Simulation summary

With r²SCAN, we obtain for Al₄NP₂Sb (Pm) a mass density of 3.295 g/cm^3, a ⟨dNN⟩ of 2.179 Å, an a-axis length of 6.573 Å, a b of 3.726 Å, a unit cell dimension c of 6.672 Å and a β (conventional cell) of 109.5 deg.

Calculations on Mo₂O₃ (R3̄c) (-1% axial strain in the [112̄0] direction) with GGA-PBEsol yield a N(E) within ~0.2 eV of EF of 0.152 states/eV per atom, an E(ε) − E(0) of 1.102 meV atom⁻¹ and an axial stress under uniaxial loading (tensile positive) of -3.258 GPa.

Calculations on C₄H₉NO₂Se (P1̄) (+1% strain along [010], no Poisson relaxation) with HSE06+D3(BJ) yield a computed band gap of 5.07 eV.

With HSE, we obtain for Cu₂ZnGeS₂Te₂ (C2) a computed band gap of 1.09 eV.

Calculations on Cu₂ZnGeTe₃Se (Cm) (50% unlike-species pairs, P1 ordering) with SevenNet-l3i5 (machine-learned potential) yield an E − E(Cm order, 50% unlike pairs) of 0.000 meV atom⁻¹.

With rVV10, we obtain for BiSb2Te4 (R-3m) (remark: doubtful) a N(E) within ~0.2 eV of EF of 0.568 states/eV per atom.

Calculations on TaNb₃As₄Se₄ (C2) (at a pressure of 10 GPa) with MACE-MPA-0 (machine-learned potential) yield a V/N of 17.6 Å³/atom.

Calculations on Sn₄SSe₆Te (P3m1) with rVV10 yield a formation energy of -0.28 eV atom⁻¹.